{"formula": "α-cristobalite SiO2(101) with 4.9 single silanols per nm²", "case": "band of the O-H stretch of weakly hydrogen-bonded OH bonded to Si (3 modes per cell) at the reacting site after the step O-SiMe3* + Si2Cl6 → O-Si(SiCl3)Cl2* + SiMe3Cl (earlier: SiMe3(NMe2) binds at O-H and loses NMe2 as HNMe2; SiCl3 = trichlorosilyl), 1.6 nm² cell", "xc": "r²SCAN+rVV10", "remark": "such values missed their lab check in r2SCAN+rVV10; the product may have lower forms; rough for a hydrogen-bonded group", "anharmonic wavenumber ν̃_anh (Morse approximation) [cm⁻¹]": 3560}
{"formula": "β-Si3N4(10-10) with 4.5 NH2 and 4.5 NH per nm²", "case": "band of the N-H stretch of hydrogen-bonded NH bonded to Hf and Si (one mode per cell) at the reacting site after the step N-H* + HfCl4 → N-HfCl3* + HCl, 1.3 nm² cell", "xc": "r²SCAN+rVV10", "remark": "such values missed their lab check in r2SCAN+rVV10; the product may have lower forms; rough for a hydrogen-bonded group", "anharmonic wavenumber ν̃_anh (Morse approximation) [cm⁻¹]": 3225}